With GAM, we obtain for Ta2Nb2Ru5Co (space group Cm) (remark: doubtful: it includes the strain energy of another functional's geometry) a mixing enthalpy with respect to C2/m Nb₄Ru₅Co and C2/m Ta₄Ru₅Co of 1.009 meV/atom.